First-principles data

## zinc-blende BN, O-on-N substitution neighboring a Si-on-B substitution (O_{N}–Si_{B}), charge +1, spin 1/2, about Cs symmetry, nucleus: B with 4 N at 1.53 to 1.57 Å, 2.51 Å from the atom with the most spin, mean of 2 alike
r²SCAN on HSE06 geometries results
remark: this charge is never the stable one
nuclear quadrupole coupling constant of ¹¹B: 0.50 MHz
∫(ρ↑ − ρ↓) dV over the atom's Voronoi cell: 0.016 electrons

## monoclinic ZrO2, Cl-on-O substitution neighboring a Hf-on-Zr substitution (Cl_{O}–Hf_{Zr}), charge 0, spin 1/2, on the O site with 3 Zr at a mean 2.09 Å, about C1 symmetry, nucleus: Zr with 7 O at 2.06 to 2.29 Å, 3.12 Å from the atom with the most spin
r²SCAN on HSE06 geometries results
remark: not checked against measurements
e²qQ/h (⁹¹Zr): -8.28 MHz

## Ge, Sb on a lattice site neighboring interstitial H (Sb_{Ge}–H_{i}), at the measured lattice, charge 0
DFT-r2SCAN results
Bader charge of one Ge atom 0.7 Å from the defect center: 0.26 e
Ge Bader charge averaged over 3 atoms located 2.5 Å from the center of the defect: 0.00 e
Ge Bader charge averaged over 3 atoms located 4.0 Å from the center of the defect: 0.04 e
Ge Bader charge averaged over 3 atoms located 4.2 Å from the center of the defect: -0.02 e
Ge Bader charge averaged over 3 atoms located 4.6 Å from the center of the defect: 0.02 e
Bader charge of one Ge atom 4.8 Å from the defect center: 0.00 e

## amorphous Y2O3, one H2 molecule
PBE0-D3(BJ) on r²SCAN+rVV10 geometries results
remark: not checked against measurements; a learned potential made the glass; for the intact gas, which may also react with the glass; in some cells counted from a lower form of the glass
E(host + gas) − E(host) − E(free gas) at the most stable site (median of 5 cells): -0.02 eV

## the intermediate in the aqueous cleavage of the Si-C bond of Si(OH)3-C2H5 (a cluster model of a low-k film, as made or after a plasma) by HF2⁻, 3 further explicit waters, etchant at 1 mol/L, associative path; at this point: adduct
B3LYP-D4/C-PCM results
Si–C_LG distance (LG: leaving group): 1.881 Å
d(Si–F) of the new bond: 1.754 Å
new bond–leaving group bond angle: 93 deg

## NH2/H-terminated AlN(10-10) (one NH2 on each surface Al, one H on each surface N), band of the antisymmetric Al-N stretch of N bonded to three Al and Hf (3 modes per cell) at the reacting site after the step N-H* + N-Hf(NH2)3* → (N)2Hf(NH2)2* + NH3 (earlier: HfCl4 binds at N-H and loses Cl as HCl, then NH3 replaces the grafted group's Cl with NH2, releasing HCl (three times)), 0.9 nm² cell
r²SCAN+rVV10 results
remark: the product may have lower forms
intensity-weighted mean harmonic frequency: 774 cm^-1

## bare Ni(111), ordered monolayer of the sulfonic acid C12H26O3S (R-SO3H → RSO3* + ½ H2, R = dodecyl), 4.81 molecules per nm², 1 per cell
r²SCAN+rVV10 on rev-vdW-DF2 geometries results
remark: not checked against measurements; uncertain by about 0.2 μB
change in spin moment of the ferromagnetic slab upon adsorption: 0.1 μB per molecule

## amorphous Ga-Zn-O with Ga:Zn = 1:5, O atom (bonded to 4 Zn; 3.08 Å from the defect) at an O vacancy holding one H (charge +1; as H on metal; the missing O was bonded to 1 Ga and 2 Zn; nearest metals Zn at 1.7 Å, Zn at 1.9 Å, Ga at 2.4 Å, Zn at 2.8 Å and Zn at 2.8 Å)
HSE06 on r²SCAN geometries results
remark: such values missed their lab check; a learned potential made the glass
¹⁷O quadrupolar coupling constant C_Q: -1.65 MHz

## Mo3Si (space group Pm-3n), interstitial He, another low site, He next to 3 Mo and 1 Si, 1.66 Å from the nearest ideal Si site
r²SCAN+rVV10 on rescaled r²SCAN geometries results
remark: not checked against measurements
energy above the r2SCAN ground-state configuration (He coordinated by 3 Mo and 2 Si, ZPE not included): 0.24 eV

## amorphous In-Ga-Zn oxide (In:Ga:Zn = 1:3:6), O atom (bonded to 1 In and 3 Zn; 3.47 Å from the defect) at an O vacancy (charge +2; the missing O was bonded to 1 Ga and 3 Zn; nearest metals Zn at 2.3 Å, Zn at 2.5 Å, Zn at 2.6 Å, Ga at 2.8 Å and Zn at 3.2 Å)
DFT-r2SCAN results
remark: such values missed their lab check; a learned potential made the glass; includes a lasting rearrangement of the glass
¹⁷O quadrupolar coupling constant C_Q: 2.44 MHz
EFG tensor asymmetry: 0.35

## transition state of the gas-phase protolysis SiH(N(CH3)2)3 + HBr → SiHBr(N(CH3)2)2 + HN(CH3)2, singlet path, step 2 of 2
ωB97X-D3(BJ) results
length of the Si–N bond that is cleaved in the reaction: 1.98 Å
Mayer bond order (MBO) of the Si–N bond cleaved during the reaction: 0.68
length of the H–Br bond that is cleaved in the reaction: 2.35 Å
Mayer bond order (MBO) of the H–Br bond cleaved during the reaction: 0.09
distance between the Si and Br atoms that become bonded in the reaction: 2.63 Å
MBO of the Si–Br bond that forms in the reaction: 0.63

## gaseous MoCp2(OMe), name: bis(cyclopentadienyl)(methoxo)molybdenum
G0W0@ωB97X-D3(BJ)//ωB97X-D3(BJ) results
remark: not checked against measurements
ionisation energy of occupied level 1, counted from the highest, degenerate levels grouped: 6.0 eV
ionisation energy of occupied level 2, counted from the highest, degenerate levels grouped: 6.1 eV
ionisation energy of occupied level 3, counted from the highest, degenerate levels grouped: 6.4 eV
ionisation energy of occupied level 4, counted from the highest, degenerate levels grouped: 8.0 eV
ionisation energy of occupied level 5, counted from the highest, degenerate levels grouped: 9.0 eV
ionisation energy of occupied level 6, counted from the highest, degenerate levels grouped: 9.1 eV